Computed values

| formula | symmetry | functional | wavelength of the reflectance dip [nm] | reflectivity at the bottom of the spectral dip [%] |
|---|---|---|---|---|
| BiPdNb | I4/mmm | r²SCAN | 420 | 47 |
| Sr2PdCuGa4 | Amm2 | r²SCAN | 510 | 43 |
| Zn2LaBaGe2 | P-3m1 | r²SCAN | 480 | 38 |
| Y2ZrIn | P4/mmm | r²SCAN | 660 | 45 |
| TlLu3N | Pm-3m | r²SCAN | 480 | 46 |
| Y4Ru3Rh | Pmmm | r²SCAN | 420 | 35 |
| PtCaSr2Ba | P4/mmm | r²SCAN | 430 | 26 |
| cubic perovskite SrNbO3 | Pm-3m | r²SCAN | 510 | 0.0 |